DFT results

| Compound | Case | Functional | Remark | Lower bound on the base-10 logarithm of the uptake rate on Cu(111) relative to Ta2O5 at 150 °C | Orders of magnitude by which uptake on Cu(111) is faster than on Ta2O5 at 150 °C, upper limit |
|---|---|---|---|---|---|
| bare Cu(111) versus amorphous Ta2O5 with 4.7 OH per nm² | initial uptake of HfCl4 after the inhibitor bis(dimethylamino)dimethylsilane (100 Pa; a layer with a one-molecule gap in each cell wherever it stays), precursor at 10 Pa | transition-state theory on rev-vdW-DF2//r²SCAN+rVV10 (no better than guessing on published processes) | this method missed its lab check on sticking probabilities; first steps on ideal surfaces, not a film's selectivity; one patch of a glass that a learned potential made; the limits are for a further step that takes 1 s or no time; the slab has a lower form; this approach missed its lab check on selectivity | -5.5 | 3.3 |